monoclinic AlIn₂YN₄ [Pm, no. 6] by r²SCAN => electron effective mass 0.16 electron masses
trigonal GaBAs₂ [P3m1, no. 156], ε_biax = -1.2% in the (0001) plane by r²SCAN => volume 18 Å³ per atom